First-principles data

r2SCAN+rVV10 gives the etch step Cl2(g) → Cl (on a further Si) + Cl (on the site's own Si and its neighbour Si), with the surface's Si-Si (the named bond) parted (the first reaction of Cl2 near the Si-Si dimer bond of (*Si)2(*SiH)SiCl) on dimer-reconstructed Si(100)-(2×1) surface with each dimer atom capped by one H (A = 1.18 nm² per surface cell) a Cl-Cl interatomic distance at the saddle point, a bond the reaction breaks of 2.18 Å and an ω_imag at the TS, lower bound on its absolute value of 109 1/cm.